Simulation summary

With r²SCAN, we obtain for AcLaS$_4$ [Cm] a volume of 27.3 Å³/atom.
Calculations on rhombohedral ScAlCl$_{6}$ [R3] with HSE06 yield a computed band gap of 5.26 eV.
Calculations on the (10-10) surface of CaLa2Ag6 [P6/mmm] (21.4 Å film) with mBEEF yield a density of states within about 0.2 eV of the Fermi level of 0.657 states/eV per atom.
With r²SCAN, we obtain for CoMn$_2$Mo$_2$V [C2/m] a density of states within about 0.4 eV of the Fermi level of 1.128 states/eV per atom, a shear modulus (Hill average) of 118.1 GPa, a Young's modulus (Hill average) of 310.6 GPa, an energy of mixing from Mo2Mn3Co and Mo2V3Co in the R-3m structure of -44.35 meV/atom, a Poisson's ratio (Hill average) of 0.315 and a longitudinal speed of sound in a polycrystal of 6.911 km/s.